SiO2(101) (α-cristobalite, 4.9 single silanols/nm²), reaction O-H* + ZnMe2 → O-ZnMe* + CH4 (first ligand exchange), 1.63 nm² supercell
functional: HSE06-D3(BJ)//r²SCAN+rVV10
remark: not checked against measurements
binding energy of the reactant to the surface (negative if bound): -0.54 eV
energy of reaction ΔEr (reactants and products both separated): -1.28 eV
reaction energy from isolated reactants to adsorbed products (before desorption): -1.43 eV
energy cost of releasing the product molecule from the surface into the gas phase: 0.15 eV